compound & space group & system & theory & remark & result \\
\hline
Be$_{2}$GaO$_{5}$B & Imma & - & a symmetry test for piezoelectricity & - & maximum piezoelectric energy-harvesting FOM (e$_{31}$,f)²/(ε_0ε_r) 0.0 GPa; hydrostatic charge constant (d$_{h}$) 0.0 pC/N; maximum shear piezoelectric coefficient 0.0 pC/N; highest piezoelectric coupling k² for thickness-shear vibration 0.0 % \\
Al$_{2}$Ga$_{3}$In$_{3}$Mg$_{8}$Sr$_{4}$N$_{16}$ & Cm & - & r2SCAN meta-GGA & - & K$_{0}$ 123 GPa \\
Cr2TiV2O10 & Pc & - & Boltzmann equation in r2SCAN+U & - & wave-like tunneling fraction of the lattice thermal conductivity at room temperature from the Boltzmann transport equation with r2SCAN+U 10.34 %; mean phonon Γ/ω at room temperature (r2SCAN+U BTE) 1.90 % \\
W$_{6}$O$_{15}$N & Pmma & - & r2SCAN meta-GGA & - & volume 12.6 Å³ per atom \\
cesium iron oxide CsFe$_{11}$O$_{17}$ & P6$_{3}$/mmc & temperature: 300 & Boltzmann equation in PET-OMat, on a structure that the potential relaxed and DFT didn't & - & directionally averaged lattice contribution to the thermal conductivity at room temperature (MLFF + BTE) 3.08 W/(m K); highest principal lattice thermal conductivity at room temperature from the Peierls–Boltzmann equation with a machine-learned force field 3.20 W/(m K); lattice contribution to the thermal conductivity at room temperature, minimized over direction (Boltzmann equation, ML interatomic potential) 2.85 W/(m K); κ$_{L}$ anisotropy (max/min) at room temperature from the phonon BTE with an ML potential 1.12; mean lattice contribution to the thermal conductivity at room temperature with all elements monoisotopic (Boltzmann equation, machine-learnt potential) 3.10 W/(m K); average phonon linewidth as a percentage of frequency at room temperature from a BTE calculation with a machine learning potential (MLP) 2.31 % \\
magnesium molybdenum oxide MgMo$_{2}$O$_{4}$ & Fd$\bar{3}$m & u: 4.2, double counting: following, bands: r2scan, kelvin: 600, wavelength: 633 & r2SCAN+DMFT at 600 K with U = 4.2 eV and no U on the anions, paramagnetic & as a metal, which may be false & lowest plasmon energy (DMFT, best-conducting or mean polarization) 2.05 eV \\
ordered WSe$_{0.5}$S$_{1.5}$ & P6$_{3}$/mmc & - & HSE06 hybrid DFT & - & theoretical bandgap energy 1.53 eV \\
nickel platinum oxide NiPtO$_{3}$ & R$\bar{3}$ & - & r2SCAN meta-GGA & - & enthalpy of formation -0.84 eV per atom \\
barium indium oxide BaIn$_{2}$O$_{4}$ & Pna2$_{1}$ & - & r2SCANh & without LO-TO splitting & highest Γ-point phonon frequency 658 cm-1 \\
Mg$_{2}$As$_{2}$Te$_{2}$Se$_{3}$ & P$\bar{3}$m1 & temperature: 600, bands: hse06, carriers: electrons, doping: 19 & AMSET without the carriers' screening of phonons (r2SCAN's bands fitted to HSE06's, with spin-orbit coupling) & - & n-type carrier mobility at 600 K computed with AMSET 49 cm2/V·s; electron drift mobility along the second-best axis at T = 600 K from AMSET 66 cm2/V·s; relative contribution of polar optical phonons to electron scattering in the pure crystal at 600 K 96 %; intrinsic electron–polar-phonon scattering rate at 600 K 111.7 per ps; μ$_{e}$ (n = 10¹⁹ cm⁻³, 600 K, AMSET) 43 cm2/V·s; AMSET n-type conductivity at 600 K for n = 10¹⁹ cm⁻³ 68 S/cm \\
Mg$_{2}$OS & Pmmn & - & r2SCAN meta-GGA & - & shear modulus 64 GPa; Young's modulus E 158 GPa \\
cobalt chromium oxide CoCrO$_{3}$ & R3c & - & r2SCAN meta-GGA & - & theoretical density 5.83 g/cm3; formation energy with respect to competing phases 31 meV atom⁻¹; E$_{coh}$ 5.20 eV per atom \\